1. W₂Si (Fddd, orthorhombic): r2SCAN meta-GGA magnetic moment 0.0 μB/atom
2. Be₂TaN₃ (Cmc2₁, orthorhombic): r2SCAN meta-GGA magnetic moment 0.0 μB/atom
3. BeCN₂ (Fddd, orthorhombic): r2SCAN meta-GGA magnetic moment 0.0 μB/atom
4. GdAcUO₆ (P2₁/m, monoclinic): r2SCAN meta-GGA magnetic moment 0.0 μB/atom
5. Ni₃Ga₅GeSe₁₂ (Cm, monoclinic): r2SCAN+rVV10 (remark: the magnetic order is undecided) magnetic moment 0.0 μB/atom
6. LiCu₃AlSbO₆ (P6₃22, hexagonal): r2SCAN meta-GGA magnetic moment 0.0 μB/atom
7. 4Hb-tantalum diselenide (P6₃/mmc, hexagonal): r2SCAN+D4 (remark: the magnetic order is undecided) magnetic moment 0.0 μB/atom
8. Ti₄MoB₂HTe (P4/mbm, tetragonal): r2SCAN meta-GGA magnetic moment 0.0 μB/atom
9. Ru2VGe (Fm-3m): DFT (PBEsol) magnetic moment 0.0 μB/atom
10. Sr2NiO4 (I4/mmm): r2SCAN meta-GGA (remark: the magnetic order is undecided) magnetic moment 0.1 μB/atom
11. Cu₂HfS₃ (P31c, trigonal): r2SCAN meta-GGA magnetic moment 0.0 μB/atom
12. Rb₂CaCdF₆ (I4/m, tetragonal): r2SCAN meta-GGA magnetic moment 0.0 μB/atom
13. Pd₄Zn₃Al (P4/mmm, tetragonal): r2SCAN meta-GGA magnetic moment 0.0 μB/atom
14. B₂₅C₆N₂₅ (Cm, monoclinic): HSE06 hybrid DFT magnetic moment 0.0 μB/atom
15. TlAg₆Cu₆Al₁₁S₂₄ (C2, monoclinic): r2SCANh magnetic moment 0.0 μB/atom
16. Li2PaBr6 (Pnnm): r2SCAN+rVV10 (remark: the magnetic order is undecided) magnetic moment 0.1 μB/atom